BaCdBiF (P4/nmm)
functional: SevenNet-l3i5+D3(BJ) (machine-learned potential)
remark: doubtful: the cell is unstable against strain in DFT
polycrystalline shear modulus in the Voigt-Reuss-Hill approximation: 11.87 GPa
polycrystalline Young's modulus (Hill): 33.08 GPa
elastic modulus C11: 87.08 GPa
elastic modulus C12: 42.27 GPa
elastic modulus C13: 41.06 GPa
elastic modulus C33: 56.83 GPa

Sc2Co3RhSn2 (Fmmm)
functional: MACE-MPA-0 (machine-learned potential)
polycrystalline shear modulus in the Voigt-Reuss-Hill approximation: 52.01 GPa
polycrystalline Young's modulus (Hill): 136.2 GPa
max. Γ phonon freq. (computed cell): 218.7 1/cm
mixing energy relative to ScCo2Sn and ScRh2Sn in the P4/mmm structure: 18.07 meV per atom
VRH Poisson's ratio: 0.310
longitudinal acoustic velocity (polycrystalline average): 4.803 km s⁻¹

Ag4In4S5Se3 (P1)
functional: MACE-MPA-0 (machine-learned potential)
polycrystalline shear modulus in the Voigt-Reuss-Hill approximation: 13.04 GPa
polycrystalline Young's modulus (Hill): 35.68 GPa
max. Γ phonon freq. (computed cell): 298.1 1/cm
mixing energy relative to AgInS2 and AgInSe2 in the Pna21 structure: 3.736 meV per atom
VRH Poisson's ratio: 0.368
longitudinal acoustic velocity (polycrystalline average): 3.538 km s⁻¹

AgPtZn7 (Fmm2)
functional: PET-OMat-S (machine-learned potential)
polycrystalline shear modulus in the Voigt-Reuss-Hill approximation: 20.20 GPa
polycrystalline Young's modulus (Hill): 56.45 GPa
max. Γ phonon freq. (computed cell): 179.4 1/cm
mixing energy relative to PtZn8 and PtAg8 in the I4/mmm structure: -20.14 meV per atom
VRH Poisson's ratio: 0.397
longitudinal acoustic velocity (polycrystalline average): 3.569 km s⁻¹

FrPbSb (C2/m)
functional: PET-MAD-S 1.6 (machine-learned potential)
polycrystalline shear modulus in the Voigt-Reuss-Hill approximation: 7.15 GPa
polycrystalline Young's modulus (Hill): 18.14 GPa
VRH Poisson's ratio: 0.268
longitudinal acoustic velocity (polycrystalline average): 1.837 km s⁻¹
polycrystalline transverse sound velocity: 1.034 km s⁻¹
θD^el: 95.81 K

Al4PtRu (R-3m)
functional: PET-OMAD-S (machine-learned potential)
polycrystalline shear modulus in the Voigt-Reuss-Hill approximation: 47.31 GPa
polycrystalline Young's modulus (Hill): 125.8 GPa
elastic modulus C11: 185.1 GPa
elastic modulus C12: 93.93 GPa
elastic modulus C13: 91.63 GPa
elastic modulus C33: 186.4 GPa

Fe4Co4Pt (Imm2)
functional: PET-OMat-S (machine-learned potential)
polycrystalline shear modulus in the Voigt-Reuss-Hill approximation: 45.06 GPa
polycrystalline Young's modulus (Hill): 123.2 GPa
max. Γ phonon freq. (computed cell): 267.7 1/cm
VRH Poisson's ratio: 0.367
longitudinal acoustic velocity (polycrystalline average): 4.593 km s⁻¹
polycrystalline transverse sound velocity: 2.107 km s⁻¹

HfPtSi (P21/m)
functional: PET-OMat-S (machine-learned potential)
polycrystalline shear modulus in the Voigt-Reuss-Hill approximation: 92.43 GPa
polycrystalline Young's modulus (Hill): 238.1 GPa
VRH Poisson's ratio: 0.288
longitudinal acoustic velocity (polycrystalline average): 4.765 km s⁻¹
polycrystalline transverse sound velocity: 2.600 km s⁻¹
θD^el: 340.8 K

CaGeO7SiZr (P1)
functional: MACE-MPA-0 (machine-learned potential)
polycrystalline shear modulus in the Voigt-Reuss-Hill approximation: 55.46 GPa
polycrystalline Young's modulus (Hill): 145.4 GPa
max. Γ phonon freq. (computed cell): 891.0 1/cm
VRH Poisson's ratio: 0.311
longitudinal acoustic velocity (polycrystalline average): 7.231 km s⁻¹
polycrystalline transverse sound velocity: 3.790 km s⁻¹

Cs2F12La2PbSn (P3)
functional: PET-MAD-S 1.6 (machine-learned potential)
polycrystalline shear modulus in the Voigt-Reuss-Hill approximation: 19.74 GPa
polycrystalline Young's modulus (Hill): 52.12 GPa
max. Γ phonon freq. (computed cell): 404.5 1/cm
mixing energy relative to CsLaPbF6 and CsLaSnF6 in the P321 structure: 1.521 meV per atom
VRH Poisson's ratio: 0.320
longitudinal acoustic velocity (polycrystalline average): 3.593 km s⁻¹

Al8HfMn4Sc (P4/mmm)
functional: MACE-MPA-0 (machine-learned potential)
polycrystalline shear modulus in the Voigt-Reuss-Hill approximation: 74.54 GPa
polycrystalline Young's modulus (Hill): 178.5 GPa
max. Γ phonon freq. (computed cell): 370.8 1/cm
mixing energy relative to ScMn2Al4 and HfMn2Al4 in the I4/mmm structure: 3.770 meV per atom
VRH Poisson's ratio: 0.198
longitudinal acoustic velocity (polycrystalline average): 6.167 km s⁻¹

Ge2S8SiSn (P2)
functional: DFT-r2SCAN
polycrystalline shear modulus in the Voigt-Reuss-Hill approximation: 15.04 GPa
polycrystalline Young's modulus (Hill): 36.98 GPa
VRH Poisson's ratio: 0.230
longitudinal acoustic velocity (polycrystalline average): 3.746 km s⁻¹
polycrystalline transverse sound velocity: 2.220 km s⁻¹
θD^el: 250.8 K